DFT results

| compound | functional | remark | thermochemical threshold E_th(0 K) [eV] |
|---|---|---|---|
| gas-phase dissociative electron attachment e⁻ + WF5(OEt) → WF4(OEt) + F⁻ | ωB97M-V//ωB97X-D3(BJ) | not checked against measurements | 1.52 |
| the gas-phase dissociative ionization e⁻ + ReOCl3 → ReCl3 + O⁺ + 2 e⁻ | ωB97M-V//ωB97X-D3(BJ) | not checked against measurements | 19.93 |